DFT results

Q: What does r2SCAN on HSE06 geometries give for interstitial H next to interstitial H in alpha-Al2O3 (R-3c) (charge +1, spin 1/2, about C1 symmetry, nucleus: Al with 6 O at 1.90 to 1.93 Å and 1 H at 1.98 Å, 1.98 Å from the atom with the most spin) (remark: this charge is never the stable one; the isotropic part lacks core polarization)?
A: The isotropic ²⁷Al hyperfine coupling a is -20.8 MHz and the axial ²⁷Al hyperfine coupling b (A∥ = a + 2b) is 1.07 MHz.

Q: What does HSE06 hybrid DFT give for B on Al's site next to a vacancy of Al in wurtzite AlN (P63mc) (charge -2, spin 1/2, about C1 symmetry, nucleus: Al with 4 N at 1.87 to 1.95 Å, 1.95 Å from the atom with the most spin) (remark: the isotropic part lacks core polarization)?
A: The isotropic ²⁷Al hyperfine coupling a is -25.8 MHz and the axial ²⁷Al hyperfine coupling b (A∥ = a + 2b) is 0.91 MHz.